Computed values

formula; symmetry; system; functional; remark; result; measured
Cu₂HfSe₃; C2/m; -; r²SCAN; -; energy of the cheapest swap of two unlike atoms 1.59 eV; -
L12 MnPt3; Pm-3m; -; r²SCAN; -; net moment 1.14 μB/atom; saturation moment per atom 1.01 μB (Cu3Au type, 0 K, ordered state)
Sc₂PbP; R3̄m; -; r²SCAN+rVV10; -; energy of formation -1.14 eV/atom; -
TbPdGe; Imm2; -; r²SCAN; 4f moments left out; net moment 0.00 μB/atom; -
Cd₂SnGeP₄; I4̄; -; an optimally tuned hybrid (PBE-based); -; "tuned share of exact exchange at short range 20.5 %; spread of the Wannier function that it's tuned on 3.08 Å²"; -
Ba₄AlSi₃; Pmm2; (010) surface; r²SCAN; -; adsorption energy of whole NH3 in r2SCAN -0.81 eV; -
CsTl3Sn; Cmcm; -; r²SCAN; -; volume 36.3 Å³/atom; -
Heusler ScPd₂Ga; -; Heᵢ defect; r²SCAN; in a cell of 16 atoms; "binding energy of one added He atom -3.04 eV; volume that one added He atom takes up 16.6 Å³"; -
HgIn₂O₄; Fd3̄m; -; r²SCAN; -; bulk modulus 142 GPa; -
AlN (aluminium nitride); -; -; DD-RSH-CAM; -; calculated excess of the least direct gap over the band gap by DD-RSH-CAM 0.00 eV; -
SrGa₂O₄ (strontium gallate); P2₁/c; -; a learned potential, on slabs that it relaxed and DFT didn't; -; "mean surface energy of the equilibrium shape, from slabs that a learned potential relaxed and DFT didn't 1.36 J/m²; share of the equilibrium shape on its main form of face, from slabs that a learned potential relaxed and DFT didn't 22 %; flatness of the equilibrium shape, from slabs that a learned potential relaxed and DFT didn't 1.15; elongation of the equilibrium shape, from slabs that a learned potential relaxed and DFT didn't 1.07; sphericity of the equilibrium shape, from slabs that a learned potential relaxed and DFT didn't 0.955"; -
IrS4; P21/c; -; r²SCAN+rVV10; -; bulk modulus 49 GPa; -
skutterudite cobalt triphosphide; -; (301) surface, treated as non-magnetic; r²SCAN; -; surface energy 1.70 J/m2; -
Y4HgSe2; Cmcm; -; r²SCAN+rVV10; -; volume 26.4 Å³/atom; -
HfZr2N; C2221; (201) surface; r²SCAN; -; surface energy 1.98 J/m2; -
BiTeO4; Cc; -; r²SCAN+rVV10; -; energy of formation -1.30 eV/atom; -